An In atom (bonded to 4 O; to 5 O without the defect; 1.73 Å from the defect) at an O vacancy holding one H (charge -1; as H on metal; the missing O was bonded to 1 In and 2 Zn; nearest metals In at 1.7 Å, Zn at 1.8 Å, Zn at 1.9 Å, Zn at 2.5 Å and Zn at 3.2 Å) in InGaZnO₄ (amorphous, low density, 5.24 g/cm³) was studied in HSE06 on r²SCAN geometries (remark: such values missed their lab check, which had only other elements; a learned potential made the glass; metals trap two of the electrons, and in HSE06 such forms are almost never as stable as charge +1), where its ¹¹⁵In quadrupolar coupling constant C_Q equals 361 MHz.